Calculated properties

[rev-vdW-DF2] α-cristobalite SiO2(101) with 4.9 single silanols per nm², band of the O-H stretch of weakly hydrogen-bonded OH bonded to Mg and Si (one mode per cell) at the reacting site after the step Mg-O-H* + Hf(NMe2)4 → Mg-O-Hf(NMe2)3* + HNMe2 (earlier: MgCp2 binds at O-H and loses Cp as CpH, then H2O replaces the grafted group's Cp with OH, releasing CpH), 1.6 nm² cell (remark: not checked against measurements; the product may have lower forms): infrared intensity I⊥ (per cell, field perpendicular to the surface plane) = 2.0 km/mol